Calculated properties

When CH3CCC(CH3)O adsorbed on the Mo (110) facet is calculated with rev-vdW-DF2 (remark: this method missed its lab check on binding energies), the ΔG_ads (harmonic approximation, 200 °C, 10 Pa) is -3.40 eV, the ΔG_ads (harmonic approximation, 300 °C, 10 Pa) is -3.08 eV and the ΔG_ads (harmonic approximation, 400 °C, 10 Pa) is -2.76 eV.